First-principles data

When YScMg (Cmcm) is calculated with DFT (r2SCAN), the plasma frequency is 2.66 eV, the rms Fermi velocity is 3.04 ×10⁵ m/s, the resistivity times mean free path is 22.8 ×10⁻¹⁶ Ω m², the lowest plasma frequency is 1.67 eV, the highest plasma frequency is 3.21 eV and the resistivity times mean free path along best axis is 16.0 ×10⁻¹⁶ Ω m².
When Sr4O3F2 (C2/m) is calculated with DFT (r2SCAN), the hole mass (along b) is 2.2 m_e and the hole mass (along a) is 3.9 m_e.